{"formula": "rock salt AlN with Li on 16.7% of the cation sites and Ta on 16.7% of the cation sites", "case": "stress-free, one quasi-random Al32Li8Ta8N48 cell", "xc": "r2SCAN", "remark": "the same calculation in r2SCAN+rVV10 missed its lab check", "total energy relative to the wurtzite structure [meV per formula unit]": 23.6}
{"formula": "amorphous oxide with a metal composition of In:Ga:Zn = 5:1:3", "case": "O atom (bonded to 2 In and 1 Ga; to 3 In and 1 Ga without the defect; 2.86 Å from the defect) at interstitial H (charge -1; as a hydroxyl; nearest metals Zn at 2.3 Å, In at 2.6 Å, Ga at 2.8 Å, In at 2.9 Å and Zn at 3.0 Å)", "xc": "HSE06 on r2SCAN geometries", "remark": "such values missed their lab check; a learned potential made the glass; it may ionize in a larger cell; metals trap two of the electrons, and in HSE06 such forms are almost never as stable as charge +1", "¹⁷O quadrupolar coupling constant C_Q [MHz]": -2.53}
{"formula": "gaseous CuBr", "case": "name: copper monobromide", "xc": "G0W0@ωB97X-D3(BJ)//ωB97X-D3(BJ)", "remark": "not checked against measurements", "ionization energy of occupied level 1, counted from the highest, degenerate levels grouped [eV]": 9.5, "ionization energy of occupied level 2, counted from the highest, degenerate levels grouped [eV]": 10.1, "ionization energy of occupied level 3, counted from the highest, degenerate levels grouped [eV]": 11.2, "ionization energy of occupied level 4, counted from the highest, degenerate levels grouped [eV]": 11.6, "ionization energy of occupied level 5, counted from the highest, degenerate levels grouped [eV]": 12.0, "ionization energy of occupied level 6, counted from the highest, degenerate levels grouped [eV]": 22.6}
{"formula": "Se-doped β-Ga2O3 (C2/m, 4.17% of Ga sites substituted, 1.6×10²¹ cm⁻³)", "case": "periodic supercell, dopant charge state q = 0, site next to 4 O, undoped r2SCAN cell parameters, site point group m, SOC not included", "xc": "HSE06 on r2SCAN geometries", "remark": "not checked against measurements; another form is close in energy, and other methods may prefer it", "calculated centroid of the majority-spin Se p-derived in-gap level, measured from the valence band maximum [eV]": 1.90, "calculated majority-spin Se p in-gap band minimum relative to the VBM [eV]": 1.87, "calculated maximum energy of the majority-spin Se p-derived gap states above the VBM [eV]": 1.93, "electron filling of the majority-spin selenium p level in the bandgap [%]": 100, "Se projection of the majority-spin Se p-like in-gap band [%]": 47}
{"formula": "polar orthorhombic Pca21 phase of HfO2 codoped with nitrogen on 1.56% and hydrogen on 1.56% of the anion sites", "case": "zero stress, Hf32O62NH supercell, homogeneous switching via Pbcm with O atoms crossing the cation planes", "xc": "r2SCAN+rVV10", "remark": "not checked against measurements", "barrier height for polarization switching [meV per formula unit]": 161.3, "E_reversed − E_initial (dopants fixed in place) [meV per formula unit]": 5.4, "half the switched polarization along c [μC/cm²]": 67.5}
{"formula": "monoclinic HfO2", "sg": "P21/c", "case": "vacancy–Nb complex (v_O–Nb_Hf), charge 0, spin 1/2, on the O site with 4 Hf at a mean 2.20 Å, about C1 symmetry, nucleus: Hf with 7 O at 2.04 to 2.26 Å, 3.32 Å from the atom with the most spin", "xc": "HSE06", "integrated spin magnetization in the atom's Voronoi volume [electrons]": 0.001, "d-projected spin magnetization within the atom's PAW sphere [electrons]": 0.001}
{"formula": "amorphous InGaZnO4", "case": "O atom (bonded to 1 In, 2 Ga and 1 Zn; 3.19 Å from the defect) at an O vacancy with one H 2.6 Å away (charge -1; as H on metal; the missing O was bonded to 1 In, 1 Ga and 1 Zn; the metals nearest to the vacant site are In at 1.5 Å, Ga at 1.6 Å, Ga at 2.6 Å, Ga at 3.5 Å and Ga at 3.6 Å)", "xc": "LAK on r2SCAN geometries", "remark": "such values missed their lab check; a learned potential made the glass; the structure isn't a minimum in HSE06; metals trap two of the electrons, and in HSE06 such forms are almost never as stable as charge +1", "¹⁷O quadrupolar coupling constant C_Q [MHz]": -1.89}
{"formula": "reaction Hf(CH2)(CH3)Cp2* → Hf(CH3)Cp2* + CH2* on Si-terminated HfSi(210) (axes b < c < a)", "xc": "RPBE//rev-vdW-DF2", "remark": "this method puts whole depositions too far uphill", "ΔE_rxn (species adsorbed separately) [eV]": 0.23}
{"formula": "R3m InGaZnO4 with Pb substituted for 6.25% of the In atoms (7.7×10²⁰ cm⁻³)", "case": "crystal with separate Ga and Zn layers, neutral dopants in a periodic supercell, undoped r2SCAN lattice parameters, without SOC", "xc": "TASK on r2SCAN geometries", "remark": "not checked against measurements", "conduction-band velocity normalised to the undoped value, after correction for supercell folding, at the energy to which one electron per dopant would fill the band": 1, "conduction-band unfolding weight at the nominal Fermi energy for one electron per impurity [%]": 84, "Pb-derived fraction of the conduction band (CB) at the nominal Fermi level for one electron per impurity [%]": 2.8, "contribution of the replaced host atom to the conduction band before doping, at the Fermi level for one electron per dopant [%]": 1.7}
{"formula": "hydroxylated α-Al2O3(0001) (15.3 bridging OH/nm²)", "case": "C atom (in a molecule with no bond to the surface; bonded to H, 2 C and Pt; one of 4 alike) of intact adsorbed Pt(MeCp)Me3, at a coverage of 0.73/nm²", "xc": "r2SCAN+rVV10", "d(C–H) [Å]": 1.08, "shortest C–C bond length [Å]": 1.42, "longest C–C bond length [Å]": 1.44, "d(C–Pt) [Å]": 2.32, "height above the topmost non-hydrogen atom of the adsorbate-free surface [Å]": 5.1}
{"formula": "SiH2I2 on the fluorinated (111) surface of bixbyite Y2O3 carrying 3.1 bridging F atoms per nm²", "case": "0.52 intact molecules per nm²", "xc": "r2SCAN+rVV10", "remark": "at best metastable, as a reacted form is lower in r2SCAN+rVV10", "surface deformation energy [eV]": 0.72, "adsorbate contribution to the deformation energy [eV]": 1.93, "interaction energy (E_int) of the distorted fragments, adsorbate and surface [eV]": -4.23, "nonlocal dispersion contribution to the adsorption energy [eV]": -0.40, "ZPE change on adsorption [eV]": 0.05, "highest harmonic vibrational frequency of the adsorbate [cm⁻¹]": 1925}
{"formula": "AuAl2", "sg": "Fm-3m", "case": "Sc replacing Al", "xc": "r2SCAN", "QTAIM atomic charge q(Sc) [e]": 1.63, "atomic magnetic moment of scandium [μ_B]": 0, "relaxation volume [Å3]": 8.6, "closest Sc-Au contact [Å]": 2.68, "closest Sc-Al contact [Å]": 3.05}
{"formula": "bare W(110)", "case": "C atom (in C10H10Hf; bonded to H and 2 C, and to 2 W of the surface; one of 2 alike) of reacted HfCp2Me2 (split into C10H10Hf (on W) and 2 × CH3 (on W)), coverage 0.88 per nm²", "xc": "PBEsol ΔSCF on r2SCAN+rVV10 geometries", "remark": "not checked against measurements; other products may be lower", "core-level C 1s binding-energy shift (relative to C bonded to H, 2 C and Hf in gaseous HfCp2Me2, after adding the adsorbate-free surface's work function) [eV]": -0.63}
{"formula": "cubic GaAs", "case": "Cu replacing Ga, spin state with total moment 2 μB for defect charge 0 and 1 μB for defect charge -1", "xc": "DD-r2SCAN", "mass-weighted lattice relaxation ΔQ between the 0 and -1 charge states [amu^½ Å]": 1.58, "max. atomic displacement, 0/-1 [Å]": 0.06}
{"formula": "clean Mo(110)", "case": "band of the antisymmetric C-H stretch of CH3 bonded to Al (2 modes per cell) at the reacting site after the step AlMe3 → AlMe2* + Me*, simulation cell of 1.1 nm²", "xc": "r2SCAN+rVV10", "remark": "not checked against measurements; the product may have lower forms", "infrared intensity I_⊥ (per cell, field perpendicular to the surface plane) [km/mol]": 0.8}
{"formula": "bixbyite In2O3", "sg": "Ia-3", "case": "Os replacing In, charge +2, spin 3/2, on the In site with 6 O at a mean 2.18 Å, about S6 symmetry, nucleus: O with 4 In at 2.11 to 2.25 Å, 4.01 Å from the atom with the most spin, mean of 6 alike", "xc": "HSE06", "isotropic part of the ¹⁷O hyperfine tensor [MHz]": -0.62, "axial component of the ¹⁷O hyperfine tensor, (A∥ − A_iso)/2 [MHz]": -0.25, "e²qQ/h for ¹⁷O [MHz]": 1.75, "EFG asymmetry (V_xx − V_yy)/V_zz": 0.58, "integrated spin magnetization in the atom's Voronoi volume [electrons]": 0.002, "spin-up minus spin-down p occupation in the atom's PAW sphere [electrons]": 0.002}
{"formula": "Os", "sg": "P63/mmc", "case": "N migration by the interstitial mechanism, in the fastest direction, along [001]", "xc": "PBEsol + harmonic transition-state theory on rescaled r2SCAN geometries and vibrations", "remark": "the same calculation in r2SCAN missed its lab check on diffusivities; reaching this path from the most stable site may cost more", "log₁₀[D(100 °C)/(m² s⁻¹)]": -21.8, "log₁₀[D(400 °C)/(m² s⁻¹)]": -14.9, "log₁₀[D(800 °C)/(m² s⁻¹)]": -11.8, "activation energy for diffusion from the Arrhenius slope at 400 °C [eV]": 1.14, "log₁₀ of the diffusivity prefactor in m²/s at 400 °C": -6.4}
{"formula": "an extra Mo atom in amorphous As2Se3", "case": "charge +1, mean over cells", "xc": "r2SCAN", "remark": "a learned potential made the glass; a saddle is unconfirmed; an electronic state is unsure", "Bader charge of Mo at the migration saddle point [e]": 1.12, "M_tot at the migration TS [μ_B]": 2, "distance between Mo and the closest neighboring atom in the activated state of migration [Å]": 2.45, "strain energy of the glass at the transition state of migration [eV]": 4.20}
{"formula": "hexagonal La2O3", "sg": "P-3m1", "case": "vanadium replacing La, defect charge 0, total spin 1, approximate point group C3v", "xc": "PBEsol on HSE06 geometries", "spin population summed over all La atoms [electrons]": 0.07, "spin population summed over all O atoms [electrons]": 0.17, "spin population summed over all V atoms [electrons]": 1.76}
{"formula": "freestanding AlN thin film with (10-10) orientation and 6 cation layers derived from the wurtzite structure (P63mc)", "case": "3×2 cell, bare, 1 Lu_Al per 92 Å² cell, dopants in the middle layers", "xc": "LDA on r2SCAN+rVV10 geometries", "remark": "not checked against measurements", "solution energy (taking up rock-salt LuN and giving off wurtzite AlN) [eV per Lu]": 1.598, "magnitude of the dopant-induced change in the vacuum potential step across the slab [eV]": 0.06}
{"formula": "vacant N site near the boundary between HfO2 and GaN(0001)", "case": "6.2 Å deep in GaN from interface 2, the N-polar (000-1) face of GaN in contact with HfO2, 4-fold Ga coordinated", "xc": "r2SCAN", "remark": "one site in one model; shallow levels aren't counted", "q(E_F = E_VBM), GaN [e]": 3, "thermodynamically stable charge state at E_F = E_CBM in GaN [e]": 1}
{"formula": "Sn substituting for Zr in amorphous Zr41Si11N48", "case": "mean value over the sites sampled", "xc": "PBEsol on r2SCAN geometries", "remark": "not checked against measurements; a learned potential made the glass; some hops differ from the host atom's; some hops end in hardly any well; sites were chosen for an easy hop of the host's atom", "difference in vacancy-mediated diffusion activation energy from Zr self-diffusion, taken as barrier difference less vacancy binding energy [eV]": -1.52}
{"formula": "Hhfac adsorbed on Ir(100)", "case": "Hhfac: hexafluoroacetylacetone (enol)", "xc": "RPBE//rev-vdW-DF2", "remark": "the same calculation in rev-vdW-DF2 missed its lab check", "binding energy to the surface (negative if bound) [eV]": -0.41, "formation energy (gas-phase reference states: H2O, CH4, HF, H2) [eV]": 10.92}
{"formula": "α-cristobalite SiO2(101) with a single-silanol surface concentration of 4.9 × 10¹⁴ cm⁻²", "case": "reaction O-GaEt2* + H2 → O-GaHEt* + C2H6 (co-reactant's ligand exchange; following O-H* + GaEt3 → O-GaEt2* + C2H6; the grafted Ga is bonded to one O and one OH of the surface), simulation cell of area 1.63 nm²", "xc": "HSE06-D3(BJ)//r2SCAN+rVV10 with a CCSD(T) cluster correction", "remark": "not checked against measurements", "energy change on reactant adsorption (adsorbed minus separated) [eV]": -0.08, "net energy change from isolated reactants to isolated products [eV]": -0.39, "reaction energy ΔE_r before product desorption, referenced to the separated reactants [eV]": -0.66, "gaseous product desorption energy [eV]": 0.27}